First-principles data

r²SCAN with HSE06 band edges run on monoclinic Al3N4Y (space group Cm, no. 8), Rh at the Al position, chemically ordered alloy, 2a site, 4 N neighbors, mean bond length 1.95 Å (remark: such peaks were too low in GaN) finished: Eem (radiative e⁻ capture, initial charge +1) = 1.61 eV
r²SCAN with HSE06 band edges run on monoclinic Al7BN8 (space group Cm, no. 8), Re at the Al position, alloy with ordered site occupancy, 4b crystallographic site with 4 adjacent nitrogen atoms, 1.90 Å away on average (remark: such peaks were too low in GaN) finished: Eem (radiative e⁻ capture, initial charge +2) = 1.92 eV
r²SCAN with HSE06 band edges run on Aurivillius-phase strontium bismuth tantalum oxide (space group Cmc2_1, no. 36), N at the O position, Wyckoff 8b site, 1-fold coordinated by Ta, mean neighbour distance 1.89 Å (remark: such peaks were too low in GaN; this method missed its lab check on levels) finished: Eem (radiative e⁻ capture, initial charge 0) = 1.14 eV
r²SCAN+rVV10 with HSE06 band edges run on In4AsP3 (space group P-43m), interstitial Ni, an ordered alloy (remark: a lower state may be missing; such peaks were too low in GaN) finished: Eem (radiative e⁻ capture, initial charge +1) = 0.46 eV
r²SCAN with HSE06 band edges run on α-aluminium trifluoride, Pb at the Al position (remark: such peaks were too low in GaN; this method missed its lab check on levels) finished: Eem (radiative e⁻ capture, initial charge 0) = 3.80 eV
r²SCAN with HSE06 band edges run on cubic ordered In0.25Al0.75As (space group P-43m, no. 215), interstitial Cu atom, ordered phase of the alloy (remark: a lower state may be missing; a charge may not be stable; such peaks were too low in GaN) finished: luminescence peak if a centre of charge 0 captures a hole radiatively = 1.50 eV
r²SCAN+rVV10 with HSE06 band edges run on antimonselite (diantimony triselenide), vanadium at the Sb position, at the 4c position, 5 × Se at ⟨d⟩ = 2.84 Å (remark: such peaks were too low in GaN; this method missed its lab check on levels) finished: luminescence peak if a centre of charge -1 captures a hole radiatively = 0.63 eV
r²SCAN+rVV10 with HSE06 band edges + a polaron self-interaction correction run on wurtzite cadmium(II) selenide, K at the Cd position (remark: such peaks were too low in GaN; this method missed its lab check on levels) finished: Eem (radiative e⁻ capture, initial charge 0) = 0.79 eV
r²SCAN with HSE06 band edges run on cubic ordered ZnSe0.25S0.75 (space group P-43m, no. 215), Ce at the Zn position, ordered phase of the alloy (remark: such peaks were too low in GaN; not checked against measurements) finished: luminescence peak if a centre of charge 0 captures a hole radiatively = 2.42 eV
r²SCAN with HSE06 band edges run on CuAu-ordered Ga0.5Al0.5As (space group P-4m2, no. 115), Br at the As position, ordered phase of the alloy (remark: a charge may not be stable; such peaks were too low in GaN) finished: luminescence peak if a centre of charge +1 captures a hole radiatively = 0.89 eV
r²SCAN with HSE06 band edges run on orthorhombic silicon carbodiimide nitride (space group Aea2, no. 41), Sn at the C position (remark: such peaks were too low in GaN) finished: Eem (radiative e⁻ capture, initial charge 0) = 1.55 eV
r²SCAN with HSE06 band edges run on zinc-blende ZnS (space group F-43m, no. 216), Pt at the Zn position (remark: such peaks were too low in GaN) finished: luminescence peak if a centre of charge -1 captures a hole radiatively = 1.36 eV
r²SCAN+rVV10 with HSE06 band edges run on Mg3CdTe4 (space group P-43m), P on Mg's site, an ordered alloy (remark: such peaks were too low in GaN) finished: luminescence peak if a centre of charge 0 captures a hole radiatively = 0.76 eV
r²SCAN with HSE06 band edges + a polaron self-interaction correction run on zinc-blende AlP (space group F-43m), Bi on P's site (remark: such peaks were too low in GaN) finished: Eem (radiative e⁻ capture, initial charge +1) = 1.55 eV
r²SCAN with HSE06 band edges run on A-lanthanum sesquioxide, Ga at the La position (remark: such peaks were too low in GaN) finished: luminescence peak if a centre of charge -2 captures a hole radiatively = 1.96 eV
r²SCAN with HSE06 band edges run on wurtzite beryllium monoxide (space group P6_3mc, no. 186), interstitial Au atom (remark: a lower state may be missing; the carriers may be the host's own; the guest may have taken a host atom's site; such peaks were too low in GaN) finished: luminescence peak if a centre of charge -1 captures a hole radiatively = 3.31 eV
r²SCAN with HSE06 band edges run on InAl3P4 (space group P-43m), interstitial Ta, an ordered alloy (remark: a lower state may be missing; such peaks were too low in GaN) finished: luminescence peak if a centre of charge +1 captures a hole radiatively = 1.08 eV
r²SCAN with HSE06 band edges run on alpha-quartz germanium(IV) oxide, Co at the Ge position (remark: such peaks were too low in GaN; this method missed its lab check on levels) finished: luminescence peak if a centre of charge -1 captures a hole radiatively = 2.61 eV
r²SCAN with HSE06 band edges + a polaron self-interaction correction run on rhombohedral LaAlO3 (space group R-3c), Li on La's site (remark: such peaks were too low in GaN) finished: Eem (radiative e⁻ capture, initial charge -1) = 3.32 eV
r²SCAN with HSE06 band edges run on ceria (ceric oxide) (space group Fm-3m, no. 225), Cu at the Ce position (remark: such peaks were too low in GaN; this method missed its lab check on levels) finished: Eem (radiative e⁻ capture, initial charge +2) = 1.37 eV
r²SCAN with HSE06 band edges run on cubic gallium monophosphide, Sr at the Ga position (remark: such peaks were too low in GaN; this method missed its lab check on levels) finished: Eem (radiative e⁻ capture, initial charge 0) = 1.13 eV
r²SCAN with HSE06 band edges run on cubic ordered Ga0.875Al0.125As (space group F-43m, no. 216), interstitial Ti atom, ordered phase of the alloy (remark: a lower state may be missing; such peaks were too low in GaN) finished: Eem (radiative e⁻ capture, initial charge +2) = 0.89 eV
r²SCAN+rVV10 with HSE06 band edges run on triclinic ordered GeSe0.75S0.25 (space group P-1, no. 2), H at the S position, ordered phase of the alloy (remark: such peaks were too low in GaN; this method missed its lab check on levels) finished: Eem (radiative e⁻ capture, initial charge 0) = 0.50 eV
r²SCAN with HSE06 band edges + a polaron self-interaction correction run on zircon-type ZrSiO4, K at the Si position (remark: a charge may not be stable; such peaks were too low in GaN) finished: Eem (radiative e⁻ capture, initial charge -2) = 1.94 eV